Calculations on a C atom (in C2H5S; bonded to 2 H, C and S) of reacted EtSH (split into C2H5S (on In) and H (on O)) on surface-hydroxylated bixbyite-structured In<sub>2</sub>O<sub>3</sub>(111) bearing 3.4 bridge-bonded OH per nm² (adsorption density 0.56 nm⁻²) with r2SCAN+rVV10 (remark: other products may be lower) yield a d<sub>min</sub>(C–H) of 1.09 Å, a largest bond length d(C–H) of 1.10 Å, a r(C-C) of 1.52 Å, a length of the C–S bond of 1.84 Å and a Δz above the uppermost heavy atom of the adsorbate-free surface of 1.1 Å.
With r2SCAN+rVV10, we obtain for the TMGa precursor adsorbed on a bare (110)-oriented NiAl substrate (coverage 1.08 per nm², reacted: split into GaC2H6 (on Ni) and CH3 (on Al and Ni), 1 Ga-C bond opened) (remark: this method missed its lab check) a reactive chemisorption energy, gas-phase reference (negative = exothermic) of -1.40 eV.
Calculations on the band of the antisymmetric N-C stretch of CH3 bonded to N (mixed with the rock of CH3 bonded to N; skeletal bend at Si bonded to two C, N and O; one mode per cell) at the reacting site after the step O-H* + SiMe2(NMe2)2 → O-SiMe2(NMe2)* + HNMe2 on (-111) facet of monoclinic HfO<sub>2</sub> hydroxylated to 2.3 terminal and 2.3 bridging OH sites per nm² (lateral cell size 1.3 nm²) with r2SCAN+rVV10 (remark: not checked against measurements; the product may have lower forms) yield an IR band intensity per simulation cell (electric field along the surface normal) of 0.6 km/mol.
Calculations on interstitial titanium in β-Si<sub>3</sub>N<sub>4</sub> (charge 0, spin 1, about Ci symmetry, nucleus: N with 3 Si at 1.73 to 1.74 Å, 3.29 Å from the atom with the most spin, mean of 2 alike) with DD-PBE0 on HSE06 geometries (remark: this charge is never the stable one) yield an a<sub>iso</sub>(¹⁴N) of 2.86 MHz, a dipolar hyperfine coupling T of ¹⁴N (A∥ = A<sub>iso</sub> + 2T) of 0.44 MHz, a C<sub>Q</sub>(¹⁴N) of -2.35 MHz and a Voronoi spin population of the atom of 0.031 electrons.
Calculations on a Zn atom (bonded to 3 O and 1 H; to 4 O without the defect; 1.69 Å from the defect) at an O vacancy holding two H (charge 0; as two H on metals; the missing O was bonded to 1 Ga and 3 Zn; nearest metals Zn at 1.7 Å, Zn at 1.9 Å, Zn at 1.9 Å, Ga at 2.4 Å and In at 3.5 Å) in amorphous phase of In-Ga-Zn-O with 1:2:1 cation stoichiometry with LAK on r2SCAN geometries (remark: such values missed their lab check; a learned potential made the glass; includes a lasting rearrangement of the glass) yield a nuclear quadrupole coupling constant C_Q of ⁶⁷Zn of 24.2 MHz.
With PBEsol (partly with r2SCAN force constants) + T-matrix, we obtain for a platinum substitutional on carbon in 4H-SiC (4H structure, k site of the C sublattice, charge-neutral defect) (remark: not checked against measurements; from a small supercell, whose images affect the defect strongly) a phonon-scattering resonance frequency f<sub>res</sub> of 3.0 THz.
Calculations on gaseous RhCp(C2H4)2 (name: (cyclopentadienyl)bis(ethylene)rhodium) with binary-encounter-Bethe (BEB) theory on Hartree-Fock orbitals with an ωB97M-V threshold (remark: not checked against measurements; Hartree-Fock's electronic state may differ from DFT's) yield a Maxwell-averaged electron ionisation rate coefficient ⟨σv⟩ at T<sub>e</sub> = 2 eV of 1.2e-15 m³/s, a Maxwell-averaged electron ionisation rate coefficient ⟨σv⟩ at T<sub>e</sub> = 3 eV of 7.3e-15 m³/s, a Maxwell-averaged electron ionisation rate coefficient ⟨σv⟩ at T<sub>e</sub> = 5 eV of 4e-14 m³/s and a Maxwell-averaged electron ionisation rate coefficient ⟨σv⟩ at T<sub>e</sub> = 10 eV of 1.9e-13 m³/s.
Calculations on interstitial hydrogen in BN (F-43m) with G₀W₀@r2SCAN + r2SCAN relaxation energies (remark: a charge may not be stable; the host's gap may be too narrow; not converged with the cell's size; not checked against measurements) yield an E(+/0) - E<sub>VBM</sub> of 4.47 eV and an E(0/-) - E<sub>VBM</sub> of 4.48 eV.
Calculations on a carbon substitutional on oxygen in α-quartz SiO<sub>2</sub> (P3<sub>2</sub>21) (charge 0, spin 1, about C1 symmetry, nucleus: Si with 3 O at 1.61 to 1.62 Å and 1 C at 1.79 Å, 1.79 Å from the atom with the most spin, the lower in isotropic coupling's size of 2 such) with HSE06 yield a Voronoi spin population of the atom of 0.044 electrons, a N<sub>s</sub>↑ − N<sub>s</sub>↓ in the atom's PAW sphere of -0.006 electrons, a spin-up minus spin-down p occupation in the atom's PAW sphere of -0.004 electrons and a d-projected spin magnetization within the atom's PAW sphere of 0.018 electrons.
With transition-state theory on optB88-vdW//r2SCAN+rVV10, we obtain for the reaction HfCp(NMe2)3 → Hf(C5H5)(NMe2)2* + NMe2* (HfCp(NMe2)3 = (cyclopentadienyl)tris(dimethylamido)hafnium) at a full inhibitor layer of ethanol (bound by EtOH → C2H5O* + ½ H2; 6.7 per nm²), less one molecule per cell, on clean W(110) surface (lateral cell area 1.48 nm², under 10 Pa of gas) (remark: not checked against measurements; a higher saddle may lie on the way; a product has no bond to the surface, and might desorb; an unconfirmed saddle; its electronic state is in doubt; the product can fall back, so it assumes a further step that takes 1 s; the reference layer relaxed to a lower form; with estimated vibrations) a log10 of net reaction events per site per second at 150 °C, disregarding competing reactions of -37.7, a log10 of net reaction events per site per second at 250 °C, disregarding competing reactions of -32.0 and a log10 of net reaction events per site per second at 350 °C, disregarding competing reactions of -29.5.
Calculations on the reaction PH3(g) → PH2* + H* (dissociative adsorption) at the two atoms of one dimer (bare Si and bare Si) on clean Si<sub>0.75</sub>Ge<sub>0.25</sub>(001)-(2×1) surface (2.41 nm² slab cell) with rev-vdW-DF2//r2SCAN+rVV10 (remark: not checked against measurements; one random arrangement of the alloy) yield a ΔE<sub>ads</sub> before reaction (negative if bound) of -1.23 eV and an overall reaction energy, from the separated reactants to the product of -2.08 eV.
Calculations on an aluminum substitutional on cadmium in wurtzite CdS (P6<sub>3</sub>mc) (optimal growth conditions for doping, Al at -0.9 eV and Cd at 0 eV on a chemical-potential scale where the pure elements are 0) with r2SCAN+rVV10 with HSE06 band edges (remark: not checked against measurements) yield a ΔE<sub>f</sub>(q = +1) with the Fermi energy at the VBM of -1.75 eV and a defect formation energy with E<sub>F</sub> halfway between the VBM and CBM of -0.64 eV.
Calculations on a Ga atom (bonded to 5 O; 3.74 Å from the defect) at an O vacancy holding one H (charge -1; as H on metal; the missing O was bonded to 2 Ga and 1 Zn; nearest metals Ga at 1.7 Å, Ga at 1.9 Å, Zn at 2.4 Å, Ga at 2.6 Å and Ga at 3.7 Å) in amorphous In-Ga-Zn oxide (In:Ga:Zn = 2:1:1) with r2SCAN (remark: not checked against measurements; a learned potential made the glass; the structure isn't a minimum in HSE06; metals trap two of the electrons, and in HSE06 such forms are almost never as stable as charge +1; without the cell's charged background, about 0.2 eV higher per unit of positive charge; with the core hole its sign may differ) yield an initial-state ΔBE(Ga 1s) vs. the Ga mean in the defect-free film of 0.17 eV and an initial-state chemical shift of the Ga 1s XPS binding energy from the same atom's defect-free value of 0.04 eV.
With CCSD(T)//ωB97X-D3(BJ), we obtain for the gas-phase dissociative ionization e⁻ + CrCp → Cr + Cp⁺ + 2 e⁻ (remark: not checked against measurements) a thermochemical threshold at 0 K of 11.02 eV.
Calculations on the gas-phase reaction AlCl3(NH3) → AlCl3 + NH3 with ωB97M-V//PBE0-D3(BJ) (remark: this method missed its lab check) yield a bond dissociation enthalpy at 298 K of 154.6 kJ/mol, a ΔG (298 K, 1 bar) of 114 kJ/mol, a ΔG (500 K, 1 bar) of 85 kJ/mol and a ΔG (700 K, 1 bar) of 57 kJ/mol.
With LAK + Boltzmann transport with a constant relaxation time, we obtain for LuPdSn (P-62m) (at the r2SCAN equilibrium geometry) (remark: the same calculation in r2SCAN missed its lab check on Hall coefficients for a constant mean free path; so anisotropic that a polycrystal's value can lie far from the mean) an ordinary R<sub>H</sub> at 295 K (H ∥ a, low-field limit, negative if electron-like) of 1.81 ×10⁻¹⁰ m³/C, a R<sub>H</sub> (ordinary, B → 0, B ∥ c, T = 295 K, negative if electron-like) of 31.7 ×10⁻¹⁰ m³/C and an ordinary Hall effect (OHE) coefficient averaged over orientations at 295 K (weak field, negative for electrons) of 11.8 ×10⁻¹⁰ m³/C.
Calculations on the reaction O-H* + butanal → O-(butanal·H)* on hydroxylated monoclinic ZrO2(-111), with 4.5 bridging OH per nm² (1.33 nm² cell) with r2SCAN+rVV10 (remark: this method missed its lab check on barriers) yield a TS energy relative to separated reactants of -0.61 eV.
With r2SCAN+rVV10//rev-vdW-DF2, we obtain for the BF<sub>3</sub> adsorbate on Mo(111) (remark: the same calculation in rev-vdW-DF2 missed its lab check on binding energies) an adsorption Gibbs free energy ΔG<sub>ads</sub>(T, p) at T = 200 °C and p = 10 Pa, harmonic approximation of -0.29 eV, an adsorption Gibbs free energy ΔG<sub>ads</sub>(T, p) at T = 300 °C and p = 10 Pa, harmonic approximation of -0.04 eV and an adsorption Gibbs free energy ΔG<sub>ads</sub>(T, p) at T = 400 °C and p = 10 Pa, harmonic approximation of 0.20 eV.
Calculations on an In atom (neighbours O at 2.03, 2.17, 2.25 and 2.33 Å; nearest metal In at 2.99 Å; 2.25 Å from the defect) with the most spin in its sphere at an O vacancy holding one H (charge 0; as H on metal; the missing O was bonded to 2 In and 2 Zn; nearest metals In at 1.8 Å, In at 2.2 Å, Zn at 2.3 Å, Zn at 2.5 Å and Ga at 4.0 Å) in InGaZnO<sub>4</sub> (amorphous, low density, 5.24 g/cm³) with LAK on r2SCAN geometries (remark: not checked against measurements; a learned potential made the glass; the isotropic part lacks core polarization; this form is never the stable one in HSE06) yield an isotropic hyperfine constant A<sub>iso</sub> of ¹¹⁵In of 4101 MHz, a smallest-magnitude principal value of the ¹¹⁵In hyperfine tensor of 4020 MHz, a ¹¹⁵In HFCC (intermediate-magnitude principal component) of 4029 MHz and a largest-magnitude principal value of the ¹¹⁵In hyperfine tensor of 4255 MHz.
With ωB97X-D3(BJ), we obtain for the gas-phase oxidative addition Ir(acac)(CO) + HCl → IrH(acac)Cl(CO) (acac: acetylacetonate) a Hirshfeld atomic charge q(Ir) in the product of 0.27 e.
With ωB97X-D3(BJ), we obtain for gaseous MoF4(OH) (name: tetrafluoro(hydroxo)molybdenum) a max. Hirshfeld spin on any one F atom of 0.08 and a sum of Hirshfeld spin populations on O and H of the hydroxo ligand of 0.05.
Calculations on the gas-phase dissociative electron attachment e⁻ + AcOMe → CH3OCO + CH3⁻ (parent molecule: methyl acetate) with B2GP-PLYP-D3(BJ)//ωB97X-D3(BJ) (remark: not checked against measurements) yield a thermochemical threshold at 0 K of 3.98 eV.
With transition-state theory on HSE06-D3(BJ)//r2SCAN+rVV10, we obtain for the reaction O-H* + Si(nPr)(OMe)3 → O-Si(nPr)(OMe)2* + MeOH (Si(nPr)(OMe)3 = trimethoxy(propyl)silane) on amorphous WO<sub>3</sub> with 4.1 × 10¹⁴ OH/cm² (model of W native oxide) (lateral cell area 1.46 nm², under 10 Pa of gas) (remark: r2SCAN+rVV10 missed its lab check on sticking probabilities; a higher saddle may lie on the way; an upper limit; no saddle was found; one patch of a glass that a learned potential made) a log10 of the reactive sticking coefficient at 250 °C of 0.0.
With PBEsol + Kubo-Greenwood, we obtain for random substitution of carbon by nitrogen in TaC (Fm-3m) (concentration 24% on the carbon sublattice, 12.0 per 100 sites overall, frozen ions, orientationally averaged) (remark: not checked against measurements) a ρ<sub>res</sub> of 19.6 uOhm cm and a specific residual resistivity of the defects ρ<sub>0</sub>/c of 1.6 μΩ cm per % of sites.
Calculations on SrCu<sub>2</sub>Ga (R-3m) with TASK (remark: not checked against measurements) yield a product of bulk resistivity and electron mean free path for current along a, with constant mean free path of 8.91 ×10⁻¹⁶ Ω m², a ρ₀λ product along c (constant mean free path approximation) of 87.5 ×10⁻¹⁶ Ω m² and a ρλ averaged over directions at constant λ of 12.7 ×10⁻¹⁶ Ω m².
With ωB97M-V/SMD//B3LYP-D4 with 12 explicit outer waters plus a DLPNO-CCSD(T) correction found without them, we obtain for the reaction [TaO(OH)<sub>3</sub>(H<sub>2</sub>O)<sub>2</sub>](aq) ⇌ [TaO(OH)<sub>4</sub>(H<sub>2</sub>O)]⁻(aq) + H⁺(aq) (remark: the same calculation in ωB97M-V/SMD missed its lab check; the method's mean absolute error on like measurements is 1.9 log units) a dissociation constant (pKa, 25 °C) of 8.7.
Calculations on the band of the wag of SiH2 bonded to two Si (2 modes per cell) at the reacting site before the step H* + H* → H2(g) (with one atom from each of two neighbouring top atoms that aren't dimerised (SiH-H and SiH-H); each site atom also has an outer H) on Si(001)(2×1)-H (lateral cell size 2.4 nm²) with r2SCAN+rVV10 yield a lowest harmonic normal-mode frequency within the band of 649 cm^-1 and a highest harmonic frequency in the band of 662 cm^-1.
Calculations on the Σ41 (540)[001] symmetric tilt grain boundary in rock-salt TiN with r2SCAN (remark: a lower structure may exist) yield a nearest-neighbor N-N distance (shortest) of 2.65 Å, a d<sub>min</sub>(N-Ti) of 1.94 Å and a nearest-neighbor Ti-Ti distance (shortest) of 2.73 Å.
Calculations on perovskite-phase NaTaO<sub>3</sub> ((001) film at +3% biaxial strain, space group Cc, pseudocubic axes a ≤ b, single domain at 0 K and fixed strain) with LDA (remark: the same calculation in r2SCAN+rVV10 missed its lab check; a very soft mode makes the permittivity uncertain normal to the film; the cell is polar, so this may be a frozen ferroelectric's response; the soft mode is very sensitive to the pseudopotentials) yield a lowest principal static dielectric constant of 56.3, an intermediate principal component of the diagonalized static dielectric tensor of 65.1 and a static dielectric constant κ along the highest-permittivity principal axis of 87.9.
With r2SCAN+rVV10, we obtain for polar Pca2₁ orthorhombic Hf<sub>0.5</sub>Zr<sub>0.5</sub>O<sub>2</sub> ((011) film, 0% biaxial strain, one Hf<sub>16</sub>Zr<sub>16</sub>O<sub>64</sub> SQS) (remark: not checked against measurements) an ε<sub>r</sub>^S (static, mean) of 22.9, an out-of-plane static dielectric constant at fixed strain of 24.3, an average high-frequency dielectric constant ε<sub>∞</sub> of 4.90, a long-axis (a) static dielectric constant, strain-clamped of 20.1, a constant-strain static dielectric constant, b-axis component of 24.8 and an ε<sub>33</sub>^S (static, polar axis c) of 23.8.
Calculations on cyclo[C(CH<sub>2</sub>CH<sub>3</sub>)(SiCl<sub>3</sub>)CHCHCHCH] on the Si termination of IrSi(011) (axis setting b < a < c) with rev-vdW-DF2 (remark: this method missed its lab check on binding energies) yield an adsorption Gibbs free energy ΔG<sub>ads</sub>(T, p) at T = 200 °C and p = 10 Pa, harmonic approximation of -0.30 eV, an adsorption Gibbs free energy ΔG<sub>ads</sub>(T, p) at T = 300 °C and p = 10 Pa, harmonic approximation of 0.03 eV and an adsorption Gibbs free energy ΔG<sub>ads</sub>(T, p) at T = 400 °C and p = 10 Pa, harmonic approximation of 0.36 eV.
Calculations on Ba-substituted perovskite SrTiO<sub>3</sub> (1 Ba on Sr sites per 4 formula units) ((001) film clamped to the lattice of SrRuO3, space group Pm, pseudocubic axes a ≤ b, single domain at 0 K and fixed strain) with LDA (remark: the same calculation in r2SCAN+rVV10 missed its lab check; for one orientation of the dopants; the cell is polar, so this may be a frozen ferroelectric's response; its symmetry isn't settled; omits the quantum motion that keeps real SrTiO3 non-polar) yield a lowest principal static dielectric constant of 153, a lower bound on the middle principal static permittivity of 480 and a static dielectric constant κ along the highest-permittivity principal axis of 810.